{"formula": "C₇GeSi₈", "sg": "Pmm2, no. 25", "xc": "rVV10", "DOS within ~0.4 eV of E_F [states/eV per atom]": 0.067}
{"formula": "AgPdZr₄", "sg": "P4/mmm, no. 123", "case": "Vac_Zr⁰ defect (13-fold site), periodic cell with 24 atoms", "xc": "HSE06", "DOS within ~0.4 eV of E_F [states/eV per atom]": 0.596}
{"formula": "Sc2HfZrIr2Co2", "sg": "P-4m2", "xc": "AM05", "DOS within ~0.4 eV of E_F [states/eV per atom]": 0.748}
{"formula": "alpha-iron disilicide", "case": "Ga_Si defect, 1 out of 16", "xc": "r2SCAN", "DOS within ~0.4 eV of E_F [states/eV per atom]": 0.284}
{"formula": "Al₆Ni₃PtRu₂", "sg": "P4/mmm, no. 123", "case": "Ge_Al defect (site 1 of 3), 16.7% Ge doping", "xc": "PBEsol", "DOS within ~0.4 eV of E_F [states/eV per atom]": 0.428}
{"formula": "AsPSb₄Y₆", "sg": "Cmmm, no. 65", "xc": "PBEsol", "DOS within ~0.4 eV of E_F [states/eV per atom]": 0.141, "arithmetic mean of the Voigt and Reuss shear moduli [GPa]": 42.30, "VRH Young's modulus [GPa]": 105.9, "mixing enthalpy with respect to I4/mmm Y₃PSb₂ and I4/mmm Y₃AsSb₂ [meV atom⁻¹]": 0.832, "Poisson's ratio (Voigt–Reuss–Hill average)": 0.251, "polycrystalline longitudinal sound velocity [km/s]": 4.670}
{"formula": "AgBi₄Pd₈Y₃", "sg": "I4/mmm, no. 139", "xc": "MS0", "DOS within ~0.4 eV of E_F [states/eV per atom]": 0.456}
{"formula": "MoP₂ (molybdenum diphosphide)", "sg": "Cmc2₁, no. 36", "case": "Sb_P defect (4-fold site), 1 out of 24", "xc": "OFR2", "DOS within ~0.4 eV of E_F [states/eV per atom]": 0.189}